Computed values

Formula; Space group; Case; Theory; Remark; Formation energy [eV]
CdInAlO4; Cm; point defect V_In^{×}, biaxial ε∥ = -1.6%, (11-20) plane in the ordered lattice's basis, cell size 28 atoms, μi at pure-element values; PBEsol; -; 8.52
Hf2ZrS6; P-3m1; point defect V_Hf^{×}, supercell size: 36 atoms, reference: pure elements; PBE+D3(BJ); -; 9.19
kesterite copper zinc tin sulphide; -; point defect V_Cu^{×} (site 2 of 2), supercell size: 32 atoms, reference: pure elements; LDA; -; 0.93
BiSbTe3; Pmc21; neutral Te-on-Bi antisite (site 1 of 2), 40-atom cell, from the pure elements; PBE+D3(BJ); -; 1.06
Sc2InGaO6; P-3m1; point defect Cu_i^{×}, supercell size: 30 atoms, reference: pure elements; MACE-MPA-0 (machine-learned potential); -; 1.44
MoSSe; P-6m2; point defect V_Mo^{×} (next to 6 S), supercell size: 24 atoms, reference: pure elements; LDA; doubtful: it includes the strain energy of another functional's geometry; 7.03
InGa2Al3N6; Cm; point defect V_Ga^{×} (site 2 of 2), supercell size: 36 atoms, reference: pure elements; PET-OMat-S (machine-learned potential); -; 6.94
SnGeSi2O8; Imm2; point defect H_i^{×}, supercell size: 36 atoms, reference: pure elements; PBE+D3; doubtful: it includes the strain energy of another functional's geometry; 2.12
LiGaTe2; P-4m2; neutral Te interstitial, 32-atom cell, from the pure elements; PBEsol; -; 1.06
MoSiC2; R3m; point defect C_Mo^{×}, supercell size: 28 atoms, reference: pure elements; MACE-MPA-0 (machine-learned potential); -; 2.85
Be12Ta; C2/m; point defect Ta_Be^{×} (14-fold site), 26-atom supercell, Be-rich conditions; PET-OMat-S (machine-learned potential); -; 3.82
InAlPAs; Cc; point defect V_As^{×}, supercell size: 32 atoms, reference: pure elements; AM05; doubtful: it includes the strain energy of another functional's geometry; 3.09